Simulation summary

Ti2SiGe in Cmmm
functional: SevenNet-l3i5 (machine-learned potential)
remark: doubtful: it relaxed to a cell whose proportions differ from the given one's by over 8%
minimum optical phonon frequency ω_min at the Γ point (imaginary modes negative): 91.53 1/cm

ScAlN₂ in No. 166, P = 10 GPa
functional: r²SCAN
minimum optical phonon frequency ω_min at the Γ point (imaginary modes negative): 244.8 1/cm
mean phonon thermal conductivity κ_ph at a temperature of 300 K: 39.47 W m-1 K-1
κ_ph(300 K) perpendicular to the c axis: 39.24 W m-1 K-1
lattice thermal conductivity in the c direction at 300 K: 39.94 W m-1 K-1
average lattice thermal conductivity of the isotopically pure crystal at 300 K: 39.49 W m-1 K-1

Ca₃NAs in No. 194
functional: PET-MAD-S 1.6 (machine-learned potential)
minimum optical phonon frequency ω_min at the Γ point (imaginary modes negative): 28.14 1/cm

A15 Ti₃Ir, ε_biax = +3.6% in the (001) plane
functional: SevenNet-l3i5 (machine-learned potential)
minimum optical phonon frequency ω_min at the Γ point (imaginary modes negative): 77.93 1/cm

NbW₂RuN₄ in No. 156
functional: GGA-PBEsol
minimum optical phonon frequency ω_min at the Γ point (imaginary modes negative): 77.27 1/cm
ab-plane electron-phonon resistivity at 300 K: 35.35 μΩ·cm
phonon contribution to the c-axis resistivity at 300 K: 344.3 μΩ·cm
electron-phonon coupling strength λ: 1.043
electron mean free path λ (300 K): 2.093 nm

Sn₃TaC in No. 221
functional: GGA-PBEsol
minimum optical phonon frequency ω_min at the Γ point (imaginary modes negative): -31.05 1/cm

Ni₂SnIn in No. 123
functional: SevenNet-l3i5 (machine-learned potential)
minimum optical phonon frequency ω_min at the Γ point (imaginary modes negative): -60.68 1/cm

Pt2SeS in Fmmm, -2.25% uniaxial strain along [100], other dimensions held
functional: PET-OMAD-S (machine-learned potential)
minimum optical phonon frequency ω_min at the Γ point (imaginary modes negative): 52.72 1/cm

Li₄Se₃S in No. 156, +1.8% [0001]/[11-20] shear strain
functional: MACE-MPA-0 (machine-learned potential)
minimum optical phonon frequency ω_min at the Γ point (imaginary modes negative): 28.34 1/cm

Tl₂CdZnF₆ in No. 225
functional: GGA-PBEsol
minimum optical phonon frequency ω_min at the Γ point (imaginary modes negative): -29.18 1/cm
average high-frequency dielectric constant: 3.437
directionally averaged long-wavelength refractive index: 1.854
optical birefringence (extraordinary minus ordinary): 0.000

Al₂PbBr₆ in No. 146
functional: HSE06+D3
minimum optical phonon frequency ω_min at the Γ point (imaginary modes negative): 24.26 1/cm

BaAgSn in No. 187
functional: GGA-PBEsol
minimum optical phonon frequency ω_min at the Γ point (imaginary modes negative): 86.29 1/cm